AlAuLaMg (space group F-43m, no. 216), (110) surface plane, t_film = 12.7 Å / revPBE (remark: doubtful: it includes the strain energy of another functional's geometry) / surface formation energy: 0.69 J/m2
Ta2O5 (space group C2/m, no. 12), (001) surface plane, t_film = 6.9 Å / MACE-MPA-0 (machine-learned potential) / surface formation energy: 0.42 J/m2
NiSi2 (space group Fm-3m, no. 225), (111) surface plane, t_film = 6.2 Å / PBEsol / surface formation energy: 1.26 J/m2
α-quartz BeF2, (0001) surface plane, t_film = 8.7 Å / r2SCAN / surface formation energy: 0.95 J/m2
anatase-type ZrO2, (110) surface plane, t_film = 8.5 Å / rigid-ion Morse (force field) / surface formation energy: 2.66 J/m2; vs expt.: ZrO2 (monoclinic, P21/c): mean surface energy = 1.9 J/m² (surface enthalpy, derived from calorimetric data)
Zn5S4Se (space group R3m, no. 160), (11-20) surface plane, t_film = 7.7 Å / PBEsol / surface formation energy: 0.45 J/m2
Ga3Co2Ir (space group P4/mmm, no. 123), (110) surface plane, t_film = 6.2 Å / PBEsol / surface formation energy: 1.66 J/m2
BaSeO3 (space group P21/m, no. 11), (100) surface plane, t_film = 8.9 Å / MACE-MPA-0 (machine-learned potential) / surface formation energy: 0.53 J/m2
Sr2BaO3 (space group P-3m1, no. 164), (10-10) surface plane, t_film = 9.6 Å / PBEsol / surface formation energy: 1.32 J/m2
rock-salt CaO (space group Fm-3m, no. 225), (001) surface plane, t_film = 9.7 Å / MACE-MPA-0 (machine-learned potential) / surface formation energy: 0.68 J/m2; vs expt.: CaO (Fm-3m): mean surface energy = 1.31 J/m² (heat of solution)
SrRuO3 (space group Pnma), (001) surface, 8.4 Å film / MACE-MPA-0 (machine-learned potential) / surface formation energy: 1.14 J/m2
trigonal Te, (0001) surface plane, t_film = 15.9 Å / PET-OMat-S (machine-learned potential) / surface formation energy: 0.37 J/m2